Computed values

crystal	case	theory	remark	C 1s core-level binding energy (CLBE, from the surface's pre-adsorption vacuum level, aligned to one measured peak) [eV]
hydroxylated monoclinic HfO2(-111), with 2.3 terminal OH and 2.3 bridging OH per nm²	C atom (in C8H11O2Si; bonded to 2 C and Si) of the adsorbed product of the step O-H* + SiPh(OMe)3 → O-SiPh(OMe)2* + MeOH, coverage 0.76 per nm²	PBEsol ΔSCF on r²SCAN+rVV10 geometries	its lab check passed, but had no case like this; the product may have lower forms	288.86